First-principles data

formula  space group  case  functional  calculated bandgap energy [eV]
Cs2SrF4  I4/mmm  at 4 GPa  LDA (VWN)  5.73
cubic CaLaAuGa  F-43m  -  HSEsol  0.00